Simulation summary

* brookite O<sub>2</sub>Ti (#61), p-type conduction: r²SCAN+SOC peak τ-scaled power factor σS²/τ at 300 K 14 ×10¹⁰ W/(m K² s), peak τ-scaled power factor σS²/τ at 600 K 32 ×10¹⁰ W/(m K² s), peak τ-scaled power factor σS²/τ at 900 K 43 ×10¹⁰ W/(m K² s)
* triclinic O<sub>12</sub>PdSr<sub>4</sub>Ti<sub>3</sub> (#2): HSE06 high-frequency dielectric constant ε<sub>∞</sub> 5.74, refractive index (RI) 2.40, birefringence magnitude 0.013, optical reflectivity at photon energies below E<sub>g</sub> 0.169, electronic polarizability volume 34.9 Å³ per formula unit
* CuSbAs2 (I-42d), holes: r²SCAN+SOC (remark: The undoped crystal's own electrons and holes change the coefficient by 10 μV/K or more up to 10²⁰ per cm³ at 300 K, up to 10²⁰ at 600 K and up to 10²¹ at 900 K, and the second set's often at heavier doping and lower temperature too. Those values hang on the overlap, and on giving electrons and holes the same relaxation time. r2SCAN can close a real gap. HSE06 gives these bands no gap) peak τ-scaled power factor σS²/τ at 300 K 7.4 ×10¹⁰ W/(m K² s), peak τ-scaled power factor σS²/τ at 600 K 25 ×10¹⁰ W/(m K² s), peak τ-scaled power factor σS²/τ at 900 K 43 ×10¹⁰ W/(m K² s)
* monoclinic Na<sub>3</sub>O<sub>4</sub>Sb (#13): r2SCAN per-axis rms displacement of Na atoms from equilibrium at 0 K 0.064 angstrom, per-axis rms displacement of Sb atoms from equilibrium at 0 K 0.030 angstrom, per-axis rms displacement of O atoms from equilibrium at 0 K 0.054 angstrom
* Ba2GdCl7 (P21/c): r²SCAN+rVV10 and HSE06 static dielectric constant κ 8.9
* triclinic FeO<sub>8</sub>W<sub>2</sub>Y (#2): r²SCAN+U and HSE06 highest longitudinal-optic (LO) polar mode frequency 907 1/cm
* manganochromite (Cr<sub>2</sub>MnO<sub>4</sub>): r²SCAN+U average phonon frequency of the Mn atoms 209 1/cm, average phonon frequency of the Cr atoms 325 1/cm, average phonon frequency of the O atoms 480 1/cm
* tetragonal AlGaLi<sub>2</sub>Se<sub>4</sub> (#82), at a temperature of 600 K: r2SCAN median phonon mean free path for heat conduction 56 nm, median group velocity v<sub>g</sub> of the heat carriers 2.2 km/s, median phonon scattering time for heat-carrying modes 23 ps
* monoclinic CoCrS<sub>3</sub> (#11), at a temperature of 600 K: r2SCAN median phonon group velocity (heat-carrying modes, minimum-κ direction) 2.1 km/s, median lifetime of heat-carrying phonons along the direction of lowest thermal conductivity 11 ps
* orthorhombic CoO<sub>4</sub>P (#62): r²SCAN+U and HSE06 static dielectric constant κ 13.5
* triclinic Ba<sub>2</sub>Cu<sub>2</sub>F<sub>12</sub>Fe (#2): r²SCAN+U calculated smallest direct band-gap energy E<sub>g</sub>,dir 0.19 eV
* monoclinic Lu<sub>2</sub>Mo<sub>4</sub>O<sub>15</sub> (#14): r2SCAN high-frequency dielectric constant ε<sub>∞</sub> 3.53, phonon contribution to the static permittivity 5.22, refractive index (RI) 1.88, birefringence magnitude 0.056, optical reflectivity at photon energies below E<sub>g</sub> 0.093, electronic polarizability volume 35.3 Å³ per formula unit